Computed values

ωB97M-V//ωB97X-D3(BJ) run on gas-phase dissociation La(OH)(OEt)2⁻ → La(OEt)2 + OH⁻ (remark: not checked against measurements) finished: D(0 K) = 3.82 eV
r2SCAN-D4/SMD//B3LYP-D4 run on Si–O bond scission by H2PO4⁻(aq) in the As-doped oxide cluster model Si(OH)3-OAs(OH)2, 3 further explicit waters, etchant at 1 mol/L, associative path (remark: this method missed its lab check) finished: effective activation Gibbs energy at 25 °C (maximum rise above the lowest preceding minimum, reactants included) = 47.9 kJ/mol, per-bond log10 TST rate (rate in s⁻¹) for 1 M etchant at T = 25 °C = 4.4
r2SCAN on r2SCAN+rVV10 geometries run on Se-substituted 2H-MoTe2 (P63/mmc, 2.08% of Te replaced, N_Se = 5.4×10²⁰ cm⁻³), bulk layered crystal, periodic array of neutral dopants, at the undoped r2SCAN+rVV10 lattice, no spin-orbit coupling (remark: not checked against measurements) finished: conduction-band velocity normalised to the undoped value, after correction for supercell folding, at the energy to which one electron per dopant would fill the band = 0.99, spectral weight of the unfolded conduction band at the level corresponding to one electron per dopant = 97 %, projection of the conduction band onto Se atoms at the Fermi energy for one electron per dopant atom = 0.4 %, site-projected conduction-band weight (replaced atom, before doping, at the level reached with one electron per dopant) = 0.5 %
PBEsol on HSE06 geometries run on wurtzite GaN in P63mc, No. 186, Zn_Ga-Al_Ga complex, charge 0, spin 1/2, about C1 symmetry, nucleus: Ga with 4 N at 1.95 Å, 5.04 Å from the atom with the most spin (remark: the isotropic part lacks core polarization) finished: Fermi contact term for ⁶⁹Ga = -12.6 MHz, ⁶⁹Ga anisotropic hyperfine parameter b (A∥ = a + 2b) = 2.97 MHz
r2SCAN run on P on Si's site near the interface of SiO2 on Si(001) (model 3), 1.5 Å into the amorphous SiO2 from interface 2, at a site bonded to 4 O (remark: one site in one model; shallow levels aren't counted) finished: stable charge state throughout the Si band gap = 1 e
HSE06 run on missing oxygen atom with 2 added hydrogen atoms near the GaN(0001)/Al2O3 interface, 1.1 Å into the amorphous Al2O3 from interface 1, the Ga face, (0001), of GaN against Al2O3 (remark: one site in one model; includes a wider rearrangement of the stack; a lower structure may be missing; not checked against measurements) finished: binding energy (positive if bound) relative to 2 separate atoms of interstitial H 5.1 Å into the amorphous Al2O3 (Fermi level at mid-gap of GaN) = -1.95 eV
LAK on r2SCAN geometries run on amorphous phase of In-Ga-Zn-O with 1:3:6 cation stoichiometry, O atom (bonded to 1 Ga and 2 Zn; 2.56 Å from the defect) at an O vacancy holding one H (charge -1; as H on metal; the missing O was bonded to 2 Ga and 1 Zn; nearest metals Ga at 1.7 Å, Zn at 1.9 Å, Ga at 2.5 Å, Zn at 3.2 Å and Ga at 3.3 Å) (remark: such values missed their lab check; a learned potential made the glass; it may ionize in a larger cell; metals trap two of the electrons, and in HSE06 such forms are almost never as stable as charge +1; the sign means little, as η is near 1) finished: nuclear quadrupole coupling constant C_Q of ¹⁷O = -2.95 MHz
LAK on r2SCAN geometries run on a-Ga2O3, Ga atom (bonded to 5 O at 1.84 to 2.25 Å), defect-free, quenched sample 5 (remark: such values missed their lab check; a learned potential made the glass) finished: quadrupole interaction constant C_Q of the ⁷¹Ga nucleus = -21.7 MHz
r2SCAN+rVV10 run on monoclinic (P21/c) HfO2 with Mg on 6.25% of the cation sites and W on 6.25% of the cation sites, stress-free, one quasi-random Hf28Mg2W2O64 cell finished: one third of the trace of the static dielectric tensor at fixed strain = 18.4, lowest principal static κ at fixed strain = 14.9, intermediate principal low-frequency dielectric constant at constant strain, ionic plus electronic = 19.4, largest principal low-frequency dielectric constant, clamped (fixed strain) = 20.8
binary-encounter-Bethe (BEB) theory on Hartree-Fock orbitals with an ωB97M-V threshold run on gaseous MoCpF2, name: (cyclopentadienyl)difluoromolybdenum (remark: not checked against measurements; a ground state's spin is unsure) finished: Maxwellian electron-impact ionization rate coefficient at Te = 2 eV = 3.5e-16 m³/s, Maxwellian electron-impact ionization rate coefficient at Te = 3 eV = 2.6e-15 m³/s, Maxwellian electron-impact ionization rate coefficient at Te = 5 eV = 1.7e-14 m³/s
r2SCAN+rVV10 run on initially bare α-quartz SiO2(0001), closed by siloxane bridges, after replacing 3.5 O per nm² by S, 1.44 nm² cell (remark: from a provisional projection) finished: mean ICOHP for S-Si pairs where the added S binds to 2 Si = -7.05 eV, avg. S-Si bond order from ICOBI, added S on 2 Si = 0.90
rev-vdW-DF2 run on reaction Ni(acac)2* → Ni(CH3C(O)CHC(CH2)O)(acac)* + H* on Ni/Si-terminated NiSi(111) precovered with 5.2 Cl per nm², 1.54 nm² cell, acac: acetylacetonate (remark: the layer rearranges into a higher form than its reference, and a lower one may exist; the search may have missed a lower arrangement of the layer) finished: C–H distance in the transition state, breaking bond = 1.82 Å, magnitude of the imaginary vibrational wavenumber at the saddle point, slab kept rigid = 519 cm^-1, Bader charge on the adsorbate in the transition state (net) = -1.65 e, zero-point energy correction to the forward activation energy = -0.19 eV
r2SCAN+rVV10 run on amorphous Si2N2O with 1.7 NH2, 3.4 OH and 3.4 NH per nm², reaction NH2* + H2S → SH* + NH3 (surface group's replacement), 1.18 nm² cell (remark: one patch of a glass that a learned potential made; so low a frequency is only rough) finished: lower bound on the imaginary barrier frequency ω‡ = 108 cm^-1
r2SCAN ΔSCF on r2SCAN+rVV10 geometries run on hydroxylated α-Al2O3(0001), with 15.3 bridging OH per nm², Si atom (in C4H13N2Si; bonded to H and 2 N, and to O of the surface) of the adsorbed product of the step O-H* + SiH(NMe2)3 → O-SiH(NMe2)2* + HNMe2, coverage 0.73 per nm² (remark: not checked against measurements; the product may have lower forms) finished: initial-state part of the Si 2p3/2 shift (relative to Si bonded to H and 3 N in gaseous SiH(NMe2)3) = 0.30 eV
r2SCAN-D4//ωB97X-D3(BJ) run on exit-channel complex of the protolysis RhClI2(g) + HI(g) → RhI3(g) + HCl(g), singlet (remark: not checked against measurements; a ground state's spin is unsure) finished: H_rel (298 K, separated reactants as zero) = -88.0 kJ/mol
harmonic transition-state theory on r2SCAN+rVV10//rev-vdW-DF2 run on the reaction MoO2Br2* → MoO2Br* + Br* on Mo(321) precovered with 6.3 Br per nm², 1.11 nm² cell (remark: the same calculation in rev-vdW-DF2 missed its lab check on clean surfaces' barriers; the layer rearranges into a higher form than its reference, and a lower one may exist; the saddle has no imaginary mode on a rigid slab; may be too fast, as any rise to the separated fragments isn't counted) finished: log10(kf/s⁻¹) at 200 °C = 7.8, log10(kf/s⁻¹) at 300 °C = 8.6, log10(kf/s⁻¹) at 400 °C = 9.2